Calculated properties

DFT-PBEsol predicts that MnS2 (Fd-3m) (spins alternating (001) planes) has a density of states within about 0.4 eV of the Fermi energy of 0.388 states/eV per atom, a largest atomic spin magnetic moment of 2.587 μB and an E − E_FM (FM-initialized reference) of 26.89 meV per Mn atom. When MnS2 (Pa-3) is measured, the ordered moment is 5 μB (for Mn, 4.2 K).

r²SCAN+rVV10 predicts that rhombohedral Au3 Hf1 (R-3m) has a density of states within about 0.4 eV of the Fermi energy of 0.586 states/eV per atom.